Calculated properties

Substitutional antimony on the tin site (SbSn) in MgS4SnTl2 (#121) (1-in-4 replacement) was studied in r²SCAN, where its total magnetization of the cell equals 1 μ_B and its max. atomic spin moment m_s equals 0.156 μ_B. A neutral P interstitial in Ga3P2As (C2/m) (36-atom cell, from the pure elements) was studied in PBEsol+D3 (remark: doubtful: it includes the strain energy of another functional's geometry), where its E_form equals 2.51 eV. Within PBEsol, the (100) face of AuGa2SnSr (#44) (d_slab = 8.7 Å) is found to have a WF of 3.89 eV. The (100) surface of Ti3Pt3Ge2Si (Imm2) (4.2 Å film) was studied in HSE06, where its calculated E_g equals 0.47 eV.